Computed values

OH-terminated m-HfO2(-111) (terminal OH: 2.3 nm⁻², bridging OH: 2.3 nm⁻²), C atom (bonded to 3 H and C) of intact adsorbed HexSH, coverage 0.76 per nm² by r²SCAN+rVV10 -> distance from C to its nearest bonded H neighbour 1.09 angstrom, longest C–H bond 1.10 angstrom, bond length d(C-C) 1.53 angstrom, perpendicular height above the outermost heavy atom of the adsorbate-free substrate 1.4 angstrom